DFT results

## Sn₂Pd₈Pt, (001)-cut slab, approximately 12 Å thick, indexed in the ordered unit cell, with Au on the outermost Pd sites
DFT (PBEsol) results
remark: doubtful
mean density of states in a window of roughly ±0.2 eV centred on E_F: 0.575 states/eV per atom